Crystal & Case & Method & Remark & Energy of the activated complex relative to the reactant in the gas phase [eV] \\
\hline
the reaction CH3OH* → CH3O* + H* on Ir(111) precovered with 1.9 (MeCp) per nm² & 1.61 nm² cell & optB88-vdW//rev-vdW-DF2 & the same calculation in rev-vdW-DF2 missed its lab check on clean surfaces' barriers; any barrier to entering the layer is left out & 0.05 \\